Simulation summary

formula  symmetry  method  result
CaLaAlO4  I4mm, No. 107  HSE06 hybrid DFT  Young's modulus in HSE06 234 GPa; shear modulus 92 GPa; bulk modulus 169 GPa; Debye temperature 601 K
RaLa2Sc2O7  P42/mnm  HSE06 hybrid DFT  Young's modulus in HSE06 190 GPa; shear modulus in HSE06 75 GPa; bulk modulus 140 GPa